Al₃InP₄ in P4̄3m, C_{In} defect, an ordered alloy by DD-RSH-CAM (remark: a charge may not be stable; this method missed its lab check on levels) => zero-phonon line (ZPL) for hole capture at q = 0 1.79 eV, lattice relaxation energy for hole capture by the 0 charge state 0.87 eV, mean phonon energy of the q → q + 1 hole-capture transition with q = 0 24 meV, lower limit of the Huang-Rhys parameter for hole capture at q = 0 36.8, ΔE_b (classical, nonradiative hole capture, q = 0) 0.25 eV, emission peak energy for radiative hole capture in charge state 0 0.92 eV